Calculated properties

[r2SCAN+rVV10] C9H10ClNO3S (space group P-1): S NQCC (absolute value) = 11.3 MHz, position of the highest-frequency peak in the sulfur NQR spectrum = 5.73 MHz, principal EFG component Vzz at the Cl site = 35.6 ×10²¹ V/m², asymmetry parameter η of the Cl EFG tensor = 0.03, Cl NQCC (absolute value) = 70.3 MHz, position of the highest-frequency peak in the chlorine NQR spectrum = 35.2 MHz
[DFT (r2SCAN)] Ba2 Cu1 N1 Ni1 (space group P4/mmm): Ni NQCC (absolute value) = 11.0 MHz, position of the highest-frequency peak in the nickel NQR spectrum = 5.48 MHz, principal EFG component Vzz at the Cu site = -1.99 ×10²¹ V/m², asymmetry parameter η of the Cu EFG tensor = 0.00, Cu NQCC (absolute value) = 10.6 MHz, position of the highest-frequency peak in the copper NQR spectrum = 5.28 MHz